Computed values

HSE06+D3 predicts that Sr2CdBr6 (P-31m) (at 1.5 GPa) has a V/N of 32 Å³ per atom.
DFT-PBEsol gives triclinic ZnTlAlSeTe₃ (P1, #1) a V/N of 30 Å³ per atom.
rMS-RPBEl predicts that trigonal BaTiAs₂O₈ (P-3, #147) has a V/N of 15 Å³ per atom.
PET-OMAD-S (machine-learned potential) gives trigonal La₃YS₆ (P3m1, #156) ((11-20) biaxial strain, ε = -1.5%) a V/N of 25 Å³ per atom.